First-principles data

r2SCAN ΔSCF on r2SCAN+rVV10 geometries gives an O atom (in H2O2Zr; bonded to H and Zr, and to Hf of the surface) of the adsorbed product of the step O-H* + O-Zr(OH)3* → (O)2Zr(OH)2* + H2O (earlier: ZrCl4 binds at O-H and loses Cl as HCl, then H2O replaces the grafted group's Cl with OH, releasing HCl (three times)) on hydroxylated monoclinic HfO2(-111) surface (2.3 terminal OH/nm², 2.3 bridging OH/nm²) (coverage 0.76 × 10¹⁴ cm⁻²) (remark: its lab check passed, but had no case like this; the product may have lower forms) an E_B(O 1s) (adsorbate-free surface E_vac = 0, calibrated to one experimental line) of 537.19 eV, an O 1s CLS relative to the substrate component of 1.99 eV, an initial-state O 1s chemical shift referenced to the substrate signal of 0.95 eV and a final-state relaxation term in BE(O 1s) − BE(substrate O 1s) of 1.04 eV.

r2SCAN ΔSCF on r2SCAN+rVV10 geometries predicts that an O atom (in C5O5W; bonded to C; one of 2 alike) of reacted W(CO)6 (split into C5O5W (on Ta) and CO (on Ta)) on bare Ta(110) (coverage 0.81 per nm²) (remark: its lab check passed, but had no case like this; other products may be lower; a charge-transfer final state, so the main line may lie higher) has an O 1s core-level binding energy relative to E_F (calibrated against one experimental peak) of 532.23 eV.

r2SCAN ΔSCF on r2SCAN+rVV10 geometries gives an O atom (bonded to 3 Al of the surface) of reacted Mo(CO)6 (split into C6MoO5 (on Al) and O (on Al)) on bare Al(111) (coverage 0.91 per nm²) (remark: its lab check passed, but had no case like this; other products may be lower) an O 1s core-level binding energy relative to E_F (calibrated against one experimental peak) of 530.88 eV.

r2SCAN ΔSCF on r2SCAN+rVV10 geometries gives a surface O atom (bonded to 2 Zr, and to Si of the adsorbate; 0.1 Å above the adsorbate-free surface's top heavy atom) beside intact adsorbed SiH2Cl2 on bare (-111) surface of monoclinic ZrO2 (coverage 0.75 × 10¹⁴ cm⁻²) (remark: its lab check passed, but had no case like this; at best metastable, as a reacted form is lower) an E_B(O 1s) (adsorbate-free surface E_vac = 0, calibrated to one experimental line) of 535.83 eV, an O 1s CLS relative to the substrate component of 0.68 eV, an initial-state O 1s chemical shift referenced to the substrate signal of 0.04 eV and a final-state relaxation term in BE(O 1s) − BE(substrate O 1s) of 0.64 eV.